DFT results

| crystal | symmetry | method | remark | result |
|---|---|---|---|---|
| GaLuCs2O4 | P1, No. 1 | r2SCANh | without LO-TO splitting | maximum zone-center phonon frequency (no LO-TO splitting) 833 cm-1 |
| Cu3Ba2NaS5 | C2/m, No. 12 | r2SCAN | - | magnetization M 0.00 μ_B/atom |
| InSiAs | Imm2, No. 44 | r2SCAN+rVV10 | - | E_f -0.15 eV per atom |
| Bi2Ti2O7 | I-42d | r2SCAN | - | high-frequency dielectric constant ε_∞ (r2SCAN) 6.86 |